Computed values

According to HSE06-D3(BJ)//r2SCAN+rVV10, the etch step (*Si)SiH3 + *Si-H → *Si-*Si + SiH4(g), where the two that stay were already bonded before the step (SiH4 leaving, with a neighbour's H; once the site has reacted with 2 H2) on mono-H-terminated Si(100)-(2×1) (one H bonded to each dimer atom) (A = 1.18 nm² per surface cell) (remark: not checked against measurements) has a reaction energy (to the separated products, at the best site found) of 1.81 eV and a reaction energy (to the adsorbed products, before desorption) of 1.70 eV.
According to r2SCAN on r2SCAN+rVV10 geometries, the reaction Si-C + H2 → Si-H + H-C of one molecule with one Si-C bond in amorphous SiOCN (hydrogen content 11 at.%, cell composition Si$_{40}$O$_{40}$N$_{18}$C$_{10}$H$_{14}$) (lowest identified by screening such bonds) (remark: the same calculation in r2SCAN+rVV10 missed its lab check on reaction energies; the glass is a bond-switching model) has a reaction energy (from the free gas and the empty glass, negative if favourable) of -2.05 eV.
According to RPBE//rev-vdW-DF2, the reaction C2H5* → C2H4* + H* on Mo(111) (remark: not checked against measurements) has a reaction energy (each species adsorbed separately) of -0.29 eV.
According to RPBE//r2SCAN+rVV10, the reaction C4H9S* → C4H9* + S* at a full inhibitor layer of butanethiol (bound by BuSH → C4H9S* + ½ H2; 5.7 per nm²) on clean ruthenium (0001) surface (slab cell with a surface area of 1.57 nm²) (remark: r2SCAN+rVV10 missed its lab check on layers' densities and losses; the products may lie far above their lowest places) has a reaction energy (to the adsorbed products) of 0.51 eV.
According to rev-vdW-DF2, transfer of the CH$_3$C(O)CHC(CH$_2$)O ligand from adsorbed Rh(CH$_3$C(O)CHC(CH$_2$)O) to the Rh(211) surface, giving Rh* and CH$_3$C(O)CHC(CH$_2$)O* (remark: this method puts whole depositions too far uphill) has a reaction energy (each species adsorbed separately) of 0.36 eV.
According to rev-vdW-DF2, CH$_3$CH* → CH$_3$* + CH* on Ni(111) (remark: not checked against measurements) has a reaction energy (each species adsorbed separately) of -0.06 eV.
According to HSE06-D3(BJ)//r2SCAN+rVV10, the reaction [C2H3O2]* + Mo(cht)(CO)3 → [C2H3O2]Mo(cht)(CO)2* + CO (Mo(cht)(CO)3 = tricarbonyl(cycloheptatriene)molybdenum) at a full inhibitor layer of acetic acid (bound by AcOH + OH* → C2H3O2* + H2O; 3.4 per nm²) on a-SiO$_2$ (4.1 OH/nm²) (slab cell with a surface area of 1.45 nm²) (remark: not checked against measurements; one patch of a glass that a learned potential made; the slab has a lower form) has a reaction energy (from the separated reactants to the adsorbed products) of 0.41 eV and a reaction energy (from the separated reactants to the separated products) of 0.70 eV.
At the PBE0-D3(BJ) on r2SCAN+rVV10 geometries level, the reaction Si-Si + HF → Si-F + H-Si of one molecule with one Si-Si bond in a-SiOₓ (x = 1.5, Si$_{44}$O$_{66}$ model) (one 2.42 Å bond screened for low saddle-point energy, nearest neighbours 2 O plus 2 Si for the attacked Si and 2 O plus 2 Si for the leaving Si, whose remaining bonds lie 101°, 105° and 125° from this one) (remark: the same calculation in r2SCAN+rVV10 missed its lab check on reaction energies; the glass is a bond-switching model) shows a reaction energy (from the free gas and the empty glass, negative if favourable) of -1.60 eV.
According to r2SCAN on r2SCAN+rVV10 geometries, the reaction Ga-O + H2 → Ga-H + H-O of one molecule with one Ga-O bond in InGaZnO$_4$ glass (at one 2.11 Å bond picked as typical, with the attacked Ga bonded to 5 O, and the leaving O to 1 Zn, 2 In and 1 Ga at angles of 98°, 110° and 139° to the bond) (remark: the same calculation in r2SCAN+rVV10 missed its lab check on reaction energies; a learned potential made the glass; other bonds change too; the search is unsure in glasses with a metal; reducing the cations instead may be far more favourable) has a reaction energy (from the free gas and the empty glass, negative if favourable) of 1.16 eV.
According to RPBE//rev-vdW-DF2, loss of one H atom from adsorbed CH$_3$OH to the surface, forming CH$_3$O* and H*, on Si-terminated NiSi$_2$(111) (remark: not checked against measurements) has a reaction energy (each species adsorbed separately) of -1.09 eV.
According to rev-vdW-DF2//r2SCAN+rVV10, the reaction Hf(OiPr)4 → Hf(OiPr)3* + OiPr* (Hf(OiPr)4 = tetraisopropoxohafnium) on clean tungsten (110) surface (slab cell with a surface area of 1.48 nm²) (remark: not checked against measurements) has a reaction energy (from the separated reactants to the adsorbed products, with the surface annealed) of -3.22 eV.
According to r2SCAN+rVV10, the reaction Ti-O + H2O → Ti-OH + H-O of one molecule with one Ti-O bond in TiSi$_2$O$_6$ glass (for cleavage of one 2.18 Å bond chosen for its low transition- and final-state energies, with attack on Ti bound to 6 O and the leaving O bridging 3 Ti at 92° and 98° to the cleaved bond) (remark: this method missed its lab check on reaction energies; a learned potential made the glass; other bonds change too; the search is unsure in glasses with a metal) has a reaction energy (from the free gas and the empty glass, negative if favourable) of -1.66 eV.
At the r2SCAN+rVV10//rev-vdW-DF2 level, the bond-breaking step that turns adsorbed CH$_3$CCHC(CH$_3$)O into adsorbed CH$_3$CCHCCH$_3$ plus oxygen adatom on Al/Rh-terminated RhAl(110) (remark: not checked against measurements) shows a reaction energy (each species adsorbed separately) of -0.31 eV.
According to optB88-vdW//rev-vdW-DF2, the fragmentation of adsorbed CH$_3$C(CH)CH into CH$_3$CCH and CH adspecies on Si-terminated Mo$_3$Si(110) (remark: not checked against measurements) has a reaction energy (each species adsorbed separately) of 0.75 eV.
At the rev-vdW-DF2 level, Ti(CH$_3$CH(CH$_3$)O)* → Ti* + CH$_3$CH(CH$_3$)O* on the Al-terminated Al$_3$Ti(110) surface (remark: this method puts whole depositions too far uphill) shows a reaction energy (each species adsorbed separately) of 0.66 eV.
At the PBE0-D3(BJ) on r2SCAN+rVV10 geometries level, the reaction Si-CH3 + H2 → Si-H + CH4 of one molecule with one Si-CH3 bond in hydrogenated a-SiCN containing 39 atom % H (Si$_{36}$N$_{22}$C$_{28}$H$_{54}$ supercell) (1.86 Å bond selected for a low-energy activated complex, first shell of 3 N and 1 C for the attacked Si, 3 H and 1 Si for the leaving C, Si–C–neighbor angles 109°, 112°, 113°) (remark: the same calculation in r2SCAN+rVV10 missed its lab check on reaction energies; the glass is a bond-switching model) shows a reaction energy (from the free gas and the empty glass, with the by-product removed to the gas, negative if favourable) of -0.11 eV.
At the r2SCAN+rVV10//rev-vdW-DF2 level, the reaction Al(C2H5)(Cp)* → Al(C2H5)* + (Cp)* on Al/Ir-terminated IrAl(110) (remark: this method puts whole depositions too far uphill) shows a reaction energy (each species adsorbed separately) of 0.32 eV.
At the r2SCAN+rVV10//rev-vdW-DF2 level, the reaction Ni(CH3CH(CH3)NCHCHNC(CH3)CH3)(iPr-dad)* → Ni(iPr-dad)* + CH3CH(CH3)NCHCHNC(CH3)CH3* on Ni/Si-terminated NiSi(111) (iPr-dad: 1,4-diisopropyl-1,4-diazabutadiene) (remark: this method puts whole depositions too far uphill; the surface itself rearranges) shows a reaction energy (each species adsorbed separately) of -1.90 eV.
At the rev-vdW-DF2 level, the reaction SiI2OH* → SiI2* + OH* on Ru/Si-terminated CsCl-type RuSi(110) (remark: not checked against measurements) shows a reaction energy (each species adsorbed separately) of 1.17 eV.
At the optB88-vdW//rev-vdW-DF2 level, CH$_4$(ad) → CH$_3$(ad) + H(ad) on β-Mo$_2$N(001) (Mo/N-terminated) (remark: not checked against measurements) shows a reaction energy (each species adsorbed separately) of 0.02 eV.
According to optB88-vdW//r2SCAN+rVV10, the reaction O-H* + MoCl5 → O-MoCl4* + HCl at a full inhibitor layer of pyrrole (bound by pyrrole + OH* → C4H4N* + H2O; 2.7 per nm²) on a-Al$_2$O$_3$ (7.2 OH/nm²) (slab cell with a surface area of 1.11 nm²) (remark: not checked against measurements; one patch of a glass that a learned potential made; the separated products may be too high; the slab has a lower form) has a reaction energy (from the separated reactants to the separated products) of -0.64 eV.
At the optB88-vdW//r2SCAN+rVV10 level, the reaction [C6H4N3]* + HfCl4 → Cl* + [C6H4N3]HfCl3 at a full inhibitor layer of benzotriazole (bound by benzotriazole + NH2* → C6H4N3* + NH3; 3.4 per nm²), less one molecule per cell, on a-Si$_3$N$_4$ with 4.3 NH$_2$/nm² and 4.3 NH/nm² (slab cell with a surface area of 1.16 nm²) (remark: not checked against measurements; its edge-sharing tetrahedra may be unusually reactive; one patch of a glass that a learned potential made; the slab has a lower form) shows a reaction energy (from the separated reactants to the adsorbed products) of -1.03 eV and a reaction energy (from the separated reactants to the separated products) of 0.37 eV.
According to optB88-vdW//rev-vdW-DF2, the reaction Al(N(CH3)2)I2* → Al(N(CH3)2)I* + I* on Al-terminated θ-CuAl2(001) (remark: this method puts whole depositions too far uphill) has a reaction energy (each species adsorbed separately) of -0.16 eV.
At the RPBE//rev-vdW-DF2 level, the Co(0001)-mediated fragmentation of Al(CH$_3$)* into Al* and CH$_3$* (remark: this method puts whole depositions too far uphill) shows a reaction energy (each species adsorbed separately) of 1.08 eV.
At the RPBE//rev-vdW-DF2 level, the reaction CH3NH* → CH3N* + H* on Co/Si-terminated CoSi2(110) (remark: not checked against measurements) shows a reaction energy (each species adsorbed separately) of 0.11 eV.
At the optB88-vdW//rev-vdW-DF2 level, the reaction Mo(OH)* + H* → Mo* + H2O* on Si-terminated hexagonal MoSi2(10-11) (remark: this method puts whole depositions too far uphill) shows a reaction energy (each species adsorbed separately) of 1.55 eV.
At the rev-vdW-DF2//r2SCAN+rVV10 level, the reaction O-H* + Ru(C6H6)(chd) → O-Ru(chd)(C6H6·H)* (Ru(C6H6)(chd) = (benzene)(1,3-cyclohexadiene)ruthenium) on a-HfO$_2$ (6.7 OH/nm²) (slab cell with a surface area of 1.19 nm²) (remark: not checked against measurements; one patch of a glass that a learned potential made) shows a reaction energy (from the separated reactants to the adsorbed products, with the surface annealed) of -0.08 eV.
According to rev-vdW-DF2//r2SCAN+rVV10, the reaction [CH3S]* + MoCl5 → Cl* + [CH3S]MoCl4 at a full inhibitor layer of methanethiol (bound by MeSH → CH3S* + ½ H2; 6.2 per nm²) on bare TiN(100) (1.78 nm² cell) (remark: not checked against measurements; its electronic state is in doubt; other bonds change too) has a reaction energy (from the separated reactants to the adsorbed products) of -1.14 eV.
According to optB88-vdW//rev-vdW-DF2, CH$_3$C(O)$_2$CHC(CH$_3$)O* → CH$_3$C(CH)O* + CH$_3$C(O)O* on Cu(111) (remark: not checked against measurements) has a reaction energy (each species adsorbed separately) of -0.73 eV.
At the optB88-vdW//r2SCAN+rVV10 level, the reaction Hacac → acac* + H* (by O-H scission; Hacac = acetylacetone (enol)) on hydroxylated m-ZrO$_2$($\bar{1}$11) surface (4.5 bridging OH/nm²) (slab cell with a surface area of 1.33 nm²) (remark: not checked against measurements) shows a reaction energy (from the separated reactants to the adsorbed products) of -1.59 eV.
According to optB88-vdW//rev-vdW-DF2, AlH(CH$_3$)$_2$Br_ad → Al(CH$_3$)$_2$Br_ad + H_ad on Al-terminated γ-TiAl (110) (remark: this method puts whole depositions too far uphill; a bond is so stretched that an adsorbate may be little more than its pieces) has a reaction energy (each species adsorbed separately) of -0.50 eV.
At the r2SCAN+rVV10//rev-vdW-DF2 level, HF* → F* + H* on F-precovered Ir(211) (14.6 F atoms/nm²) (lateral cell area: 1.09 nm²) (remark: not checked against measurements; an adsorbed state may be short-lived; the layer rearranges into a higher form than its reference, and a lower one may exist; the layer has a lower arrangement that the search missed) shows a reaction energy (each species adsorbed separately) of 0.79 eV.